DFT results

At the PBE0-D3(BJ) level, gaseous ZrF4(thf) (thf: tetrahydrofuran) shows a minimum Zr-F distance from the central atom to a ligand of 1.905 Å, a longest Zr-F bond length, centre to ligand of 1.915 Å, a R(Zr-O), central atom-ligand of 2.325 Å, an IAO atomic charge at the Zr center of 1.93 e and a QTAIM charge on the central Zr of 2.80 e.